DFT results

Ba₂Zn₇F₁₈ [P1̄, No. 2] by HSE06 hybrid DFT => calculated least direct gap 6.78 eV, calculated band gap with spin-orbit coupling 6.73 eV
Tl3PmY2S6 [C2/m] by HSE06 hybrid DFT (remark: 4f levels left out) => calculated least direct gap 2.59 eV, calculated band gap with spin-orbit coupling 2.08 eV, calculated least direct gap with spin-orbit coupling 2.41 eV